Simulation summary

Crystal & Symmetry & Theory & Result \\
\hline
monoclinic K3NaZn2Ge2 & Pm & r2SCAN shifted to the HSE06 gap & long-wavelength index of refraction 3.13; electronic dielectric constant 9.81; real refractive index (589 nm) 4.56; static electronic birefringence 0.655; Δn(589 nm) 1.362; direct absorption onset at α = 1 μm⁻¹ 1.01 eV \\
C10H6CdN10O6 & C2/c & r2SCAN+rVV10 shifted to the HSE06 gap & long-wavelength index of refraction 1.81; electronic dielectric constant 3.28; real refractive index (589 nm) 1.88; static electronic birefringence 0.370; Δn(589 nm) 0.436; Abbe number 13 \\
rhombohedral Mg2InOsO6 & R3 & r2SCAN shifted to the HSE06 gap & long-wavelength index of refraction 2.15; electronic dielectric constant 4.61; real refractive index (589 nm) 2.26; static electronic birefringence 0.040; Δn(589 nm) 0.069; direct absorption onset at α = 1 μm⁻¹ 2.76 eV \\
rhombohedral ScCm(BO3)2 & R-3 & r2SCAN shifted to the HSE06 gap & long-wavelength index of refraction 1.82; electronic dielectric constant 3.33; real refractive index (589 nm) 1.85; static electronic birefringence 0.057; Δn(589 nm) 0.059; Abbe number 54 \\